DFT results

r2SCAN gives BaSrHfTiO6 (space group Pmmm) a volume of 13 Å³/atom.
PBEsol predicts that TiZrHf2O8 (space group C222, no. 21) (biaxially strained by +1.2% in the (001) plane) has a cell length a of 5.629 angstrom, a lattice constant b of 10.45 angstrom, a unit-cell parameter c of 5.489 angstrom, a density ρ of 6.418 g/cc, an average nearest-neighbor distance of 2.006 angstrom and a minimum first-shell coordination distance d_min of Zr of 2.084 angstrom.
r2SCAN predicts that niobium phosphide (space group I4_1md, no. 109) (biaxially strained by -1% in the (001) plane) has an E_strained − E_unstrained of 4.056 meV atom⁻¹ and an avg. in-plane stress (+ = tension) of -3.865 GPa.
PBEsol gives InGaN2 (space group P4/mmm, no. 123) (at the lattice parameters of ScInN2) a C13 of 105.8 GPa, a C33 of 189.2 GPa and a C44 of 131.1 GPa.
revTPSS gives cubic tungsten trioxide (remark: without LO-TO splitting) a top zone-centre optical mode of 574 1/cm.
r2SCAN gives ZrHfSiGe (space group Pmma, no. 51) a formation energy of -0.5 eV/atom.
PBE gives Ca2TiMnO6 (space group Fm-3m) (remark: not the ground state; doubtful) a harmonic average of the effective mass of holes over crystal directions of 2.732 m0.
PBEsol predicts that TiZr2MoSi8 (space group Amm2, no. 38) has a volume of 15 Å³/atom.